| formula | system | theory | remark | passivation reaction energy (negative if exothermic) exchanging atoms with trigonal Se (Fermi level at mid-gap of amorphous InGaZnO4) [eV] | passivation reaction energy (negative if exothermic) from H2Se, releasing H2 (Fermi level at mid-gap of amorphous InGaZnO4) [eV] |
|---|---|---|---|---|---|
| O vacancy with added Se near the amorphous SiO2/amorphous InGaZnO4 interface (model 2) | 1.2 Å deep in a-InGaZnO4, measured from interface 1 | r²SCAN | one site in one model; the defect moves or rebonds away from this site; a nearby site is lower; a lower structure may be missing; its depth differs with its charge; not checked against measurements | 0.18 | 0.02 |